Simulation summary

With HSE06, we obtain for tetragonal ordered Ba0.75Ca0.25 [P4/mmm] a mean density of states in a window of roughly ±0.2 eV centred on EF of 1.168 states/eV per atom.
Calculations on a (110)-oriented surface of tetragonal ordered Ag2Te0.5Se2.5 [I4/m] (12.3 Å slab) with r2SCAN yield a mean density of states in a window of roughly ±0.2 eV centred on EF of 0.488 states/eV per atom.
With optPBE-vdW, we obtain for the (110) surface of MgZr3Pt2PdAl2 [Amm2] (6.9 Å film) a mean density of states in a window of roughly ±0.2 eV centred on EF of 0.799 states/eV per atom.
With r²SCAN+SOC, we obtain for a (11-20)-oriented surface of rhombohedral BaPdZnAl [R3m] (8.7 Å slab) (remark: doubtful) a mean density of states in a window of roughly ±0.2 eV centred on EF of 0.709 states/eV per atom.
Calculations on a (11-20)-oriented surface of rhombohedral RuIrNi2Al4 [R-3m] (10.4 Å slab) with SOGGA (remark: doubtful) yield a mean density of states in a window of roughly ±0.2 eV centred on EF of 0.452 states/eV per atom.
With r²SCAN+rVV10, we obtain for a (010)-oriented surface of orthorhombic Ca3Al2Si2 [Immm] (11.1 Å slab) a mean density of states in a window of roughly ±0.2 eV centred on EF of 0.384 states/eV per atom.
With BLYP, we obtain for the (010) surface of Sb4Se3Te3 [Immm] (9.1 Å film) a mean density of states in a window of roughly ±0.2 eV centred on EF of 0.569 states/eV per atom.
Calculations on monoclinic Sr2O5I [C2] with vdW-DF2 yield a mean density of states in a window of roughly ±0.2 eV centred on EF of 0.438 states/eV per atom.
With PBEsol, we obtain for a (110)-oriented surface of cubic TaMn2Si [Fm-3m] (8.2 Å slab) a mean density of states in a window of roughly ±0.2 eV centred on EF of 0.725 states/eV per atom, a spin polarization near the Fermi level of -24.37 % and a max. atomic spin moment ms of 1.774 Bohr magnetons.
With r2SCAN, we obtain for a (10-11)-oriented surface of hexagonal Y3Pd3Ag2 [P63/mcm] (6.6 Å slab) a mean density of states in a window of roughly ±0.2 eV centred on EF of 0.569 states/eV per atom.
Calculations on cubic MgPtNiAl [F-43m] with LDA yield a mean density of states in a window of roughly ±0.2 eV centred on EF of 0.476 states/eV per atom and an avg. Fermi velocity vF of 6.743 10⁵ m/s.
Calculations on the (11-20) surface of Pt2Zn4AlSi [P-6m2] (6.3 Å film) with EV93 yield a mean density of states in a window of roughly ±0.2 eV centred on EF of 0.362 states/eV per atom.
Calculations on a (010)-oriented surface of orthorhombic HfZrBi [Pnma] (7.8 Å slab) with PBEsol yield a mean density of states in a window of roughly ±0.2 eV centred on EF of 1.046 states/eV per atom.
Calculations on a (100)-oriented surface of tetragonal BaGa [I4/mmm] (7.3 Å slab) with r²SCAN+D4+SOC yield a mean density of states in a window of roughly ±0.2 eV centred on EF of 0.967 states/eV per atom.
Calculations on a (101)-oriented surface of tetragonal Zr4NiAg [P4/mcc] (8.2 Å slab) with PBEsol yield a mean density of states in a window of roughly ±0.2 eV centred on EF of 1.270 states/eV per atom.
Calculations on a (101)-oriented surface of tetragonal Sc3Ir2Zn [P4/mmm] (6.1 Å slab) with PBEsol (remark: doubtful) yield a mean density of states in a window of roughly ±0.2 eV centred on EF of 1.025 states/eV per atom.
Calculations on a (110)-oriented surface of tetragonal Ta5Mo4Pt [P4/mmm] (9.1 Å slab) with r²SCAN+SOC (remark: doubtful) yield a mean density of states in a window of roughly ±0.2 eV centred on EF of 0.674 states/eV per atom.
Calculations on orthorhombic NbCo [Pnma] with HISS yield a mean density of states in a window of roughly ±0.2 eV centred on EF of 0.315 states/eV per atom.
With rVV10, we obtain for a (100) surface slab of CuFeSb (thickness: approx. 8 Å) a mean density of states in a window of roughly ±0.2 eV centred on EF of 0.696 states/eV per atom, a spin polarization near the Fermi level of -23.89 % and a max. atomic spin moment ms of 2.365 Bohr magnetons.
With r2SCAN, we obtain for a (100)-oriented surface of tetragonal WRh4Pt4 [I4/mmm] (8.2 Å slab) a mean density of states in a window of roughly ±0.2 eV centred on EF of 1.482 states/eV per atom.
Calculations on a (110)-oriented surface of cubic PuRu [Pm-3m] (11.7 Å slab) with r2SCAN (remark: doubtful) yield a mean density of states in a window of roughly ±0.2 eV centred on EF of 1.510 states/eV per atom, a spin polarization near the Fermi level of 58.47 % and a max. atomic spin moment ms of 5.303 Bohr magnetons.
Calculations on a (101)-oriented surface of tetragonal Sr3Co2O4Cl2 [I4/mmm] (3.8 Å slab) with PBEsol yield a mean density of states in a window of roughly ±0.2 eV centred on EF of 0.745 states/eV per atom, a spin polarization near the Fermi level of -97.16 % and a max. atomic spin moment ms of 2.267 Bohr magnetons.
With MVS, we obtain for a (101) film of Ca2ScPd3 (about 10 Å thick (on the ordered crystal's own axes), with Li for the outermost Ca) a mean density of states in a window of roughly ±0.2 eV centred on EF of 0.501 states/eV per atom.
With mBEEF, we obtain for a (001)-oriented surface of monoclinic MgHf2S4 [C2/m] (16.4 Å slab) a mean density of states in a window of roughly ±0.2 eV centred on EF of 0.274 states/eV per atom.